Computed values

We ran r2SCAN on Ca2AuBi in Fm-3m and found that its Poisson's ratio (Hill average) is 0.263, its longitudinal speed of sound in a polycrystal is 3.310 km/s, its transverse speed of sound in a polycrystal is 1.877 km/s and its elastic Debye temperature is 206.5 K. When cubic WV4Ti in No. 216 is calculated with PBEsol, the Poisson's ratio (Hill average) is 0.400, the longitudinal speed of sound in a polycrystal is 5.550 km/s, the transverse speed of sound in a polycrystal is 2.262 km/s and the elastic Debye temperature is 316.4 K. We ran r2SCAN on Nb3Pd in Pm-3n and found that its Poisson's ratio (Hill average) is 0.327, its longitudinal speed of sound in a polycrystal is 5.692 km/s, its transverse speed of sound in a polycrystal is 2.883 km/s and its elastic Debye temperature is 372.1 K. We ran PBEsol on orthorhombic AgIrW2 in No. 47 and found that its Poisson's ratio (Hill average) is 0.291, its longitudinal speed of sound in a polycrystal is 5.063 km/s, its transverse speed of sound in a polycrystal is 2.750 km/s and its elastic Debye temperature is 368.8 K. When ZrAuInSn in Pmmm is calculated with PBEsol, the Poisson's ratio (Hill average) is 0.348, the longitudinal speed of sound in a polycrystal is 3.865 km/s, the transverse speed of sound in a polycrystal is 1.865 km/s and the elastic Debye temperature is 228.8 K. When cubic TiZrCl6 in No. 225 is calculated with SevenNet-l3i5 (machine-learned potential) (remark: not the ground state), the Poisson's ratio (Hill average) is 0.286, the longitudinal speed of sound in a polycrystal is 5.364 km/s, the transverse speed of sound in a polycrystal is 2.938 km/s and the elastic Debye temperature is 311.2 K. We ran PBEsol on fluorite-type strontium bromide and found that its Poisson's ratio (Hill average) is 0.340, its longitudinal speed of sound in a polycrystal is 3.339 km/s, its transverse speed of sound in a polycrystal is 1.645 km/s and its elastic Debye temperature is 172.2 K. We ran PBEsol on cubic IrRbCs2O6 in No. 225 and found that its Poisson's ratio (Hill average) is 0.328, its longitudinal speed of sound in a polycrystal is 3.219 km/s, its transverse speed of sound in a polycrystal is 1.628 km/s and its elastic Debye temperature is 203.8 K. We ran LDA on cubic Ru3LuB in No. 221 and found that its Poisson's ratio (Hill average) is 0.305, its longitudinal speed of sound in a polycrystal is 5.655 km/s, its transverse speed of sound in a polycrystal is 2.994 km/s and its elastic Debye temperature is 415.4 K. When orthorhombic RuMo2Ti in No. 71 is calculated with PBEsol, the Poisson's ratio (Hill average) is 0.300, the longitudinal speed of sound in a polycrystal is 6.507 km/s, the transverse speed of sound in a polycrystal is 3.478 km/s and the elastic Debye temperature is 471.3 K. We ran BEEF-vdW on cubic InY3N in No. 221 and found that its Poisson's ratio (Hill average) is 0.201, its longitudinal speed of sound in a polycrystal is 5.423 km/s, its transverse speed of sound in a polycrystal is 3.316 km/s and its elastic Debye temperature is 386.2 K. When YRhAuCd in Pmmm is calculated with PBEsol, the Poisson's ratio (Hill average) is 0.406, the longitudinal speed of sound in a polycrystal is 3.684 km/s, the transverse speed of sound in a polycrystal is 1.465 km/s and the elastic Debye temperature is 186.0 K.